DFT results

| formula | symmetry | case | functional | remark | result |
|---|---|---|---|---|---|
| Na₂Pd₆P (1 1 1) surface | Fm3̄m | - | r2SCAN | - | specific surface energy 1.26 J/m2 |
| Ta₄CN | C2/m | - | G0W0@r²SCAN | - | τ_e at 2 eV (G₀W₀) 10.7 fs; G₀W₀ IMFP for 2 eV electrons 5.8 nm; G₀W₀ IMFP for 5 eV electrons 0.8 nm; G0W0 hole lifetime at 2 eV 13.6 fs; G0W0 hole inelastic mean free path at 2 eV 4.3 nm |
| ZnTi₃N₂ | P6₃/mmc | - | PBEsol | - | ω_log 19.9 meV; London penetration depth λ_L in the clean limit 89 nm; clean-limit coherence length 2915 nm; relative spread of the superconducting gap Δ_k across the Fermi surface 397 %; λ_ep⟨(ħω)²⟩ 393 meV² |
| TiSn(BO₃)₂ | R3̄ | - | r2SCAN | - | shear elastic modulus 54 GPa; E 142 GPa |
| RbLiTe | P4/nmm | - | HSE06+D3 | - | magnetization M 0.00 Bohr magnetons per atom |
| Ti₂NbSn (2 1 0) surface | Fm3̄m | - | r2SCAN | - | work function 3.83 eV |
| ZrFe₃Ge₂ | P2₁/m | - | r2SCAN | - | theoretical band gap 0.00 eV |
| Sc₂ZrN₃ | Immm | - | r2SCAN | - | r2SCAN resistivity of a square wire of width 8 nm at 300 K, including any spin-orbit correction 22.3 μΩ·cm; Drude momentum relaxation time of electrons at 300 K in r2SCAN, with any spin-orbit coupling correction included 13.8 fs; Ziman resistivity ρ_e-ph at T = 77 K (r²SCAN plus SOC correction, if any) 0.42 μΩ·cm; Drude plasma frequency from r2SCAN, SOC-corrected where applicable 5.62 eV; relative temperature coefficient of the electron-phonon resistivity, d(ln ρ)/dT, at 300 K 0.514 % per K; r2SCAN electrical resistivity anisotropy ratio (max/min, including any SOC correction) 1.13 |
| ordered ZnSe₀.₇₅S₀.₂₅ | R3m | - | HSE06 | - | theoretical minimum direct band gap 2.48 eV; theoretical E_g (with SOC) 2.34 eV |
| BiCuP₂Se₆ | P3̄1c | - | r²SCAN+rVV10 | - | magnetization M 0.00 Bohr magnetons per atom |
| Ca₃MoO₆ | R3̄ | - | HSE06 | - | static dielectric constant 16.8 |
| Mn2RhSn3 | Cmmm | - | phonons alone in PBEsol, with the spins held in order, at 300 K | - | electron MFP for e-ph scattering ℓ_e-ph(300 K) 4.5 nm; electron-phonon resistivity ρ_e-ph at T = 300 K 53.51 μΩ·cm |
| Sc₃AlB₄ | Pmmm | - | r2SCAN | - | r2SCAN resistivity of a square wire of width 8 nm at 300 K, including any spin-orbit correction 20.3 μΩ·cm; Drude momentum relaxation time of electrons at 300 K in r2SCAN, with any spin-orbit coupling correction included 19.7 fs; Ziman resistivity ρ_e-ph at T = 77 K (r²SCAN plus SOC correction, if any) 0.70 μΩ·cm; Drude plasma frequency from r2SCAN, SOC-corrected where applicable 3.94 eV; relative temperature coefficient of the electron-phonon resistivity, d(ln ρ)/dT, at 300 K 0.502 % per K; r2SCAN electrical resistivity anisotropy ratio (max/min, including any SOC correction) 2.00 |
| NiZnAl₄ | I4/mcm | spin-orbit: if heavy | isotropic Eliashberg theory in r²SCAN | - | superconducting critical temperature T_c from the isotropic Eliashberg equations 0.3 K |
| TiSn₂ | Fddd | - | r2SCAN | - | r2SCAN resistivity of a square wire of width 8 nm at 300 K 36.6 μΩ·cm |
| tin dioxide | P3₁21 | - | HSE06 | - | magnetization M 0.00 Bohr magnetons per atom |
| Cs₁₂K₃Au₄ | Im3̄m | - | revTPSS | - | E_form 0.00 eV atom⁻¹ |
| Mn₃CoSi | P2₁3 | - | PBEsol | the magnetic order is undecided | maximum on-site magnetic moment 2.17 Bohr magnetons; μ_0M 0.27 T; abs((N_↑ − N_↓)/(N_↑ + N_↓)) at E_F 4 %; energetic preference for ferromagnetism over the lowest-lying alternative ordering -34 meV per magnetic atom |
| CaAg₂Se₂ | P3̄m1 | - | rev-vdW-DF2 | - | E_form -0.85 eV atom⁻¹ |
| Sc₃SiS₂ | Immm | - | r2SCAN | - | current spin polarization (I_maj − I_min)/(I_maj + I_min) 0.00 %; smallest principal value of the plasma frequency tensor 3.89 eV; ω_p (maximum over directions) 4.49 eV; ρλ 19.3 10⁻¹⁶ Ω m²; ρλ along the best axis 17.2 10⁻¹⁶ Ω m²; highest ρλ among the transport axes 21.3 10⁻¹⁶ Ω m² |
| Pb3TiO5 | P21 | - | HSE06 | - | theoretical minimum direct band gap 3.82 eV; theoretical E_g (with SOC) 3.44 eV; ρ_calc 7.33 g/cm3; decomposition energy (negative if stable) 19 meV atom⁻¹ |
| melilite-type Na₂LiBe₂F₇ | - | element: F, site: F2 | BSE on r²SCAN | - | Bethe-Salpeter exciton binding energy E_b of the first F 1s absorption peak 1.2 eV; X-ray linear dichroism (XLD) at the fluorine K edge 1.76 Mb |
| shandite Rh₃Tl₂S₂ (0001) surface | - | - | r²SCAN+rVV10 | - | work function 4.75 eV |
| YAuO₂ | P6₃/mmc | - | r2SCAN | - | lattice thermal conductivity κ_a at 300 K from r2SCAN BTE calculations 9.05 W/(m K); BTE-calculated b-direction phonon thermal conductivity κ_ph at 300 K in r2SCAN 9.05 W/(m K); c-axis lattice thermal conductivity at 300 K from the Boltzmann transport equation with r2SCAN 8.93 W/(m K); phonon mean free path at which the normalized cumulative κ_L reaches 0.5 (BTE with r2SCAN, T = 300 K) 28.4 nm; lattice contribution to the thermal conductivity at 300 K (directional average, single isotope per element, r2SCAN + BTE) 9.02 W/(m K); four-phonon (4ph) share of scattering among the phonons responsible for heat transport at 300 K from the Peierls–Boltzmann equation in r2SCAN 13.0 % |
| LaGaTe2 | P21/m | - | HSE06 | - | atomic volume 29.6 Å³/atom |
| Hf2TiC3 | P-3m1 | (10-12) surface | r2SCAN | - | work function 4.26 eV |
| Cd₂SiS₄ | I4̄2m | - | a model fitted to full electron-phonon transport (PBEsol, on bands fitted to HSE06's, with spin-orbit coupling) | - | maximum p-type power factor (direction-averaged, from a model fitted to full matrix elements) 5.4 μW/(cm K²) |
| YMgAg (213̄0) surface | P6̄2m | - | r2SCAN | - | specific surface energy 1.10 J/m2 |
| ullmannite-type BiIrSe | - | - | r²SCAN+rVV10 | - | lattice thermal conductivity κ_a at 300 K from r2SCAN BTE calculations 13.93 W/(m K); BTE-calculated b-direction phonon thermal conductivity κ_ph at 300 K in r2SCAN 13.93 W/(m K); c-axis lattice thermal conductivity at 300 K from the Boltzmann transport equation with r2SCAN 13.93 W/(m K); phonon mean free path at which the normalized cumulative κ_L reaches 0.5 (BTE with r2SCAN, T = 300 K) 129.8 nm; lattice contribution to the thermal conductivity at 300 K (directional average, single isotope per element, r2SCAN + BTE) 14.03 W/(m K); four-phonon (4ph) share of scattering among the phonons responsible for heat transport at 300 K from the Peierls–Boltzmann equation in r2SCAN 2.7 % |
| SrAg₆Sn₂ (1 1 3) surface | P4/mmm | - | r2SCAN | - | specific surface energy 0.76 J/m2 |
| Cu₇Zn₉ | Pm3̄m | - | r2SCAN | - | K_0 131 GPa |
| Sm₃NiSi₂ | Pnma | - | r2SCAN | - | shear elastic modulus 43 GPa; E 108 GPa |